DFT results

1. AlWC2 (P6_3/mmc, no. 194): r²SCAN, from the optical spectrum ω_p,intra 4.33 eV
2. Pb2In4Cd2Mn (C2/m, no. 12), wavelength: 633, thickness: 10: r²SCAN, from the optical spectrum ω_p,intra 4.79 eV
3. PtTe4 (P4/m, no. 83): r²SCAN, from the optical spectrum ω_p,intra 6.59 eV
4. ordered CaYTe0.5Se1.5 (R-3m, no. 166): r²SCAN, from the optical spectrum ω_p,intra 2.52 eV
5. AlPt2Si3 (P-4m2, no. 115): r²SCAN, from the optical spectrum ω_p,intra 5.63 eV
6. Ti3Mg6C2O7 (P-3m1, no. 164): r²SCAN, from the optical spectrum ω_p,intra 2.70 eV
7. Sb5Te4 (P-3m1): r²SCAN+D4, from the optical spectrum ω_p,intra 4.36 eV
8. Sc5CN4 (I4/m, no. 87), wavelength: 633, thickness: 10: r²SCAN, from the optical spectrum ω_p,intra 3.36 eV
9. Ca2Pd2Sn (C2/c): r²SCAN, from the optical spectrum ω_p,intra 3.44 eV
10. CuNaSeF (P4/nmm, no. 129): r²SCAN+rVV10, from the optical spectrum ω_p,intra 2.96 eV
11. BaInNb2O6 (Fm-3m), wavelength: 633, thickness: 10: r²SCAN, from the optical spectrum ω_p,intra 3.76 eV
12. Y2La2O5 (R-3m, no. 166): r²SCAN, from the optical spectrum ω_p,intra 2.53 eV
13. Sc17Ti18N36 (C2/m): r²SCAN, from the optical spectrum ω_p,intra 3.93 eV
14. RhAlSr2O6 (P6_3/mmc, no. 194): r²SCAN, from the optical spectrum ω_p,intra 1.12 eV
15. ZnAu2K2 (I4/mmm, no. 139): r²SCAN, from the optical spectrum ω_p,intra 5.37 eV
16. Ga2Bi7O11 (Aem2, no. 39), wavelength: 555, thickness: 200: r²SCAN, from the optical spectrum ω_p,intra 2.46 eV
17. Li2SiSb (P4/mmm, no. 123): r²SCAN, from the optical spectrum ω_p,intra 8.23 eV
18. Sn2In5ZnO12 (I2_12_12_1, no. 24): r²SCAN, from the optical spectrum ω_p,intra 2.61 eV
19. SnInSb9 (R3m, no. 160): r²SCAN+rVV10, from the optical spectrum ω_p,intra 2.61 eV
20. MnHg2In4Sn2 (P2/m), wavelength: 633, thickness: 10: r²SCAN, from the optical spectrum ω_p,intra 4.50 eV
21. RuMgDy4 (F-43m, no. 216): r²SCAN, from the optical spectrum ω_p,intra 1.06 eV
22. Ta2TiCa2N5 (R3m, no. 160): r²SCAN, from the optical spectrum ω_p,intra 4.08 eV
23. Ga2Co (Fm-3m, no. 225): r²SCAN, from the optical spectrum ω_p,intra 6.29 eV
24. La4BiTe3 (Pm-3m): r²SCAN, from the optical spectrum ω_p,intra 4.12 eV
25. CaY3O2N2 (R-3m): r²SCAN, from the optical spectrum ω_p,intra 3.67 eV
26. Sc5O7 (C2/m, no. 12): r²SCAN, from the optical spectrum ω_p,intra 2.48 eV
27. Nb3Ag4Sr2O10 (Cmmm, no. 65): r²SCAN+rVV10, from the optical spectrum ω_p,intra 3.09 eV
28. YSiF (P4/nmm, no. 129): r²SCAN, from the optical spectrum ω_p,intra 4.30 eV
29. Bi6Ba5O18 (R3m, no. 160): r²SCAN, from the optical spectrum ω_p,intra 2.48 eV
30. IrMgB (P6_222, no. 180): r²SCAN, from the optical spectrum ω_p,intra 2.06 eV
31. Rb3C6F2 (R-3m): r²SCAN, from the optical spectrum ω_p,intra 3.47 eV
32. Mn4SbTe4 (I-4, no. 82), wavelength: 633, thickness: 10: r²SCAN, from the optical spectrum ω_p,intra 1.58 eV